1. Fe3Co4, (001)-oriented film, about 10 Å thick ({100} on the underlying cubic axes), with Mn for the outermost Co: HISS work function 3.49 eV
2. tetragonal Sr4Au2N (001) surface in I4/mmm, 15.7 Å film: HISS work function 2.62 eV
3. monoclinic Ti5CrN6 (010) surface in C2/m, 13.3 Å film: r2SCAN (remark: not the ground state) work function 3.10 eV
4. cubic MgScAu2 (110) surface in Fm-3m, 14.0 Å film: r2SCAN work function 3.82 eV
5. orthorhombic NbPtGe (010) surface in Pnma, 7.9 Å film: HSE06 work function 4.43 eV
6. monoclinic PtPdZn4 (100) surface in C2/m, 12.2 Å film: r2SCAN (remark: doubtful) work function 3.93 eV
7. hexagonal MgV4AlC2 (11-20) surface in P-6m2, 7.3 Å film: PBEsol work function 3.68 eV
8. trigonal HfZrTaS6 in P312, 2D sheet, 1 layer: HSE12s work function 5.27 eV
9. monoclinic TaRuSi (010) surface in P21/m, 3.7 Å film: PBEsol work function 4.53 eV
10. tetragonal Ta4In (001) surface in I4/m, 3.5 Å film: r2SCAN work function 3.46 eV
11. CaMgIn in P4/nmm, (100) surface, 8.9 Å film: r²SCAN+SOC work function 3.25 eV
12. tetragonal IrCo8 (001) surface in I4/mmm, 7.0 Å film: PBEsol work function 4.85 eV
13. orthorhombic FeCo6Ni2 (010) surface in Immm, 11.0 Å film: PBEsol work function 4.51 eV
14. orthorhombic Sr2Ni3 (100) surface in Immm, 6.3 Å film: MGGAC work function 2.75 eV
15. Ti2Ru3Ga in P-3m1, (10-10) surface, 11.1 Å film: HSE06 work function 4.06 eV
16. Y3Si in Pnma, (010) surface, 9.0 Å film: r²SCAN+SOC work function 3.00 eV
17. Mg2Sc3Ni2, (110) film, about 11 Å thick (on the ordered crystal's own axes): PBEsol work function 3.66 eV
18. tetragonal Co4Pt5Ni4 (100) surface in I4/m, 9.4 Å film: PBEsol work function 4.87 eV
19. tetragonal ZrCd (110) surface in P4/nmm, 6.5 Å film: r²SCAN+rVV10 work function 3.79 eV
20. GeSSe, As substitutional on Se (As_Se) in a sheet, 12.5% As: HSE06 (remark: doubtful) work function 3.94 eV
21. LaZrCu in Cmcm, (100) surface, 10.1 Å film: vdW-DF work function 2.70 eV
22. tetragonal Pd2NiAu (110) surface in P4/mmm, 7.9 Å film: PBEsol work function 5.23 eV
23. trigonal BaLaZn2Si2 (11-20) surface in P-3m1, 4.2 Å film: r2SCAN work function 2.60 eV
24. MoRh2Al in P4/mmm, (110) surface, 4.0 Å film: PBEsol work function 4.77 eV